DFT results

compound & case & theory & remark & log10 uptake rate on W(110) minus log10 uptake rate on Si3N4 at 250 °C & log10 uptake rate on W(110) minus log10 uptake rate on Si3N4 at 400 °C & log10 uptake rate on W(110) minus log10 uptake rate on Si3N4 at 550 °C \\
\hline
bare W(110) surface versus an amorphous Si3N4 surface with 4.3 NH2 per nm² and 4.3 NH per nm² & initial uptake of WCl5 after the inhibitor (dimethylamino)trimethylsilane (100 Pa; a full layer wherever it stays), precursor at 10 Pa & transition-state theory on optB88-vdW//r²SCAN+rVV10 (no better than guessing on published processes) & r2SCAN+rVV10 missed its lab check on sticking probabilities; first steps on ideal surfaces, not a film's selectivity; one patch of a glass that a learned potential made; the slab has a lower form; this approach missed its lab check on selectivity; uptake on W(110) may be too high & 0.0 & 0.0 & 0.0 \\